DFT results

- Cu3AgZn intermetallic in C2/c: PBEsol volume 12.8 A^3/atom
- NbWMn2 intermetallic in P4/mmm, P4/mmm-type order, 67% pairs of dissimilar atoms: r2SCAN computed bandgap 0.00 eV
- BaEr2MnO5 in Immm: PET-OMat-S (machine-learned potential) (remark: without LO-TO splitting) highest-frequency Γ mode without LO–TO splitting 780 cm-1
- Hf3Sc3Ru4Ir2 intermetallic in P4/mmm: PBEsol N(E) within ~0.4 eV of EF 0.291 states/eV per atom, Hill shear modulus 90.04 GPa, VRH Young's modulus 234.2 GPa, C11 315.7 GPa, C12 146.2 GPa, C13 121.7 GPa
- CSe2 in Pa-3, at 1.5 GPa: mBJ hole eff. mass (directional harmonic avg.) 1.044 m_0
- Cu4Zn3 intermetallic in Immm, under 2.5 GPa: PBEsol N(E) within ~0.2 eV of EF 0.264 states/eV per atom
- titanium iridium silicide (TiIrSi) in Pnma: TASK 589 nm reflectivity 51.63 %, index of refraction at 589 nm 3.737, extinction coefficient κ (λ = 589 nm) 2.910, index of refraction at 193 nm 2.001, extinction coefficient κ (λ = 193 nm) 2.117
- Ni3Ga intermetallic in I4/mmm, ε_[110] = +0.75%, uniaxial: r²SCAN+rVV10+SOC Fermi-surface average of vF 1.782 10⁵ m/s